At the r²SCAN level, Mg₂Si (Fm3̄m) (evaluated at temperature T = 300 K) shows a phonon thermal conductivity of 12 W/mK, a lattice thermal conductivity κl in the absence of isotopic disorder of 14 W/mK, a lattice thermal conductivity at a grain size of 100 nm of 8.5 W/mK, a lattice component of thermal diffusivity of 7.1 mm²/s, a volumetric heat capacity at constant volume of 1.75 MJ/(m³ K) and a heat-capacity-weighted anharmonic linewidth (% of frequency) of 1.4. In experiments on it, the thermal conductivity is 8 W/(m K) (300 K, lattice part, approximate).

According to r²SCAN, BiTaO4 (Pnna) (at 300 K) has a phonon thermal conductivity of 3.5 W/mK, a lattice thermal conductivity κl in the absence of isotopic disorder of 3.5 W/mK, a lattice thermal conductivity at a grain size of 100 nm of 2.9 W/mK, a lattice component of thermal diffusivity of 1.5 mm²/s, a volumetric heat capacity at constant volume of 2.36 MJ/(m³ K) and a heat-capacity-weighted anharmonic linewidth (% of frequency) of 2.8.

At the r²SCAN level, K₂Hf₃OF₁₂ (R3̄m) (evaluated at temperature T = 600 K) shows a phonon thermal conductivity of 1.1 W/mK, a lattice thermal conductivity κl in the absence of isotopic disorder of 1.1 W/mK, a lattice thermal conductivity at a grain size of 100 nm of 1.0 W/mK, a lattice component of thermal diffusivity of 0.36 mm²/s, a volumetric heat capacity at constant volume of 2.93 MJ/(m³ K) and a heat-capacity-weighted anharmonic linewidth (% of frequency) of 7.8.

At the r²SCAN level, Na₂PtC₂ (P3̄m1) (evaluated at temperature T = 600 K) shows a phonon thermal conductivity of 4.2 W/mK, a lattice thermal conductivity κl in the absence of isotopic disorder of 4.2 W/mK, a lattice thermal conductivity at a grain size of 100 nm of 3.5 W/mK, a lattice component of thermal diffusivity of 2.0 mm²/s, a volumetric heat capacity at constant volume of 2.09 MJ/(m³ K) and a heat-capacity-weighted anharmonic linewidth (% of frequency) of 7.5.

According to r2SCAN+rVV10, ZnAl₂TeSe₃ (P1) (evaluated at temperature T = 300 K) has a phonon thermal conductivity of 8.4 W/mK, a lattice thermal conductivity κl in the absence of isotopic disorder of 8.7 W/mK, a lattice thermal conductivity at a grain size of 100 nm of 4.1 W/mK, a lattice component of thermal diffusivity of 5.6 mm²/s, a volumetric heat capacity at constant volume of 1.49 MJ/(m³ K) and a heat-capacity-weighted anharmonic linewidth (% of frequency) of 0.75.

At the r²SCAN level, Ca₃GaN₃ (Cmcm) (evaluated at temperature T = 300 K) shows a phonon thermal conductivity along the a axis of 5.1 W/mK, a b-direction phonon thermal conductivity kph of 5.1 W/mK and a lattice thermal conductivity κl in the c direction of 6.2 W/mK.

According to r²SCAN, Ho2HgO4 (C2/m) (at 600 K) has a phonon thermal conductivity along the a axis of 3.0 W/mK, a b-direction phonon thermal conductivity kph of 2.5 W/mK and a lattice thermal conductivity κl in the c direction of 2.8 W/mK.

At the r2SCAN+U level, Bi2FeInO6 (R3) (at 300 K) shows a phonon thermal conductivity along the a axis of 3.0 W/mK, a b-direction phonon thermal conductivity kph of 3.0 W/mK and a lattice thermal conductivity κl in the c direction of 2.9 W/mK.